{"formula": "bare Ru(0001) vs. a-HfO2 (6.7 OH/nm²)", "case": "initial uptake of HfCl4 with no inhibitor, precursor gas at 10 Pa", "xc": "transition-state theory on optB88-vdW//r²SCAN+rVV10 (no better than guessing on published processes)", "remark": "r2SCAN+rVV10 missed its lab check on sticking probabilities; first steps on ideal surfaces, not a film's selectivity; one patch of a glass that a learned potential made; this approach missed its lab check on selectivity; uptake on HfO2 may be too high; uptake on Ru(0001) may be too high", "log10 of the uptake selectivity for Ru(0001) over HfO2 (ratio of rates) at 150 °C": 0.0, "log10 of the uptake selectivity for Ru(0001) over HfO2 (ratio of rates) at 250 °C": 0.0, "log10 of the uptake selectivity for Ru(0001) over HfO2 (ratio of rates) at 350 °C": 0.0}